Calculated properties

LDA gives Fe7PdB4 [Amm2] (far configuration) a density of states within about 0.4 eV of the Fermi energy of 0.899 states/eV per atom, a spin polarization near E_F of -17.06 %, a net spin magnetisation per cell of 24.43 Bohr magnetons and a largest atomic spin magnetic moment of 1.972 Bohr magnetons.
rVV10 gives Sc2Sb2Se3Te3 [Cm] a formation energy of -0.7 eV/atom.
HSE12 predicts that V8Mo3WNi4 [I4/mmm] (remark: doubtful: the cell isn't fully relaxed) has a V/N of 13 A^3/atom.
LDA gives BSi2P [I-42d] a V/N of 15 A^3/atom.
LDA predicts that a neutral Cu-on-S antisite (Cu_S) in Cu2ZrSSeTe [P-1] (calculated in a cell of 24 atoms) (remark: doubtful) has a net spin magnetisation per cell of 0.002 Bohr magnetons and a largest atomic spin magnetic moment of 0.000 Bohr magnetons.
PBEsol gives NbV3O10 [P1] a directionally averaged hole effective mass (harmonic mean) of 2.933 m_0 and an enthalpy of mixing ΔH_mix from the C2/c end members Nb2O5 and V2O5 of 4.952 meV atom⁻¹.
HSE12s+SOC predicts that a Ru substitutional on Au (Ru_Au) in purple plague (AuAl2) (1 in every 8 substituted) has a density of states within about 0.4 eV of the Fermi energy of 0.302 states/eV per atom.
PET-OMat-S (machine-learned potential) predicts that a (10-10)-oriented In2GaAs2Sb surface [P-3m1] (10.2 Å thick film) has a surface energy γ of 0.2 J/m^2.
PBEsol gives a W substitutional on Hf (W_Hf) (6-fold site) in Hf10VSnSb4 [C2] (1 in every 20 substituted) a density of states within about 0.4 eV of the Fermi energy of 0.780 states/eV per atom.
r2SCAN+rVV10 gives pseudolyonsite (Cu3V2O8) (remark: not the ground state) a largest atomic spin magnetic moment of 0.677 Bohr magnetons.
mBEEF gives a P substitutional on O (P_O) (site 3 of 4) in MgZn3O4 [Pmc2_1] (1 in every 16 substituted) (remark: doubtful) a net spin magnetisation per cell of 1 Bohr magnetons.
r2SCAN+D3(BJ) predicts that a neutral I-on-Cl antisite (site 2 of 3) in VCl2I [Amm2] (32-atom cell) has an avg. 1NN radial relaxation around the defect (+ outward, − inward) of 0.019 Å and a largest atomic shift in the host crystal of 0.070 Å.